Q: What does r²SCAN give for CaLaInGa in F-43m, No. 216?
A: The N_3d(E_F) of Ca in states/(eV·Ca atom) is 0.43, the N_5d(E_F) of La in states/(eV·La atom) is 0.67, the N_4f(E_F) of La in states/(eV·La atom) is 0.17, the N_5s(E_F) of In in states/(eV·In atom) is 0.045, the N_5p(E_F) of In in states/(eV·In atom) is 0.54 and the N_4s(E_F) of Ga in states/(eV·Ga atom) is 0.059.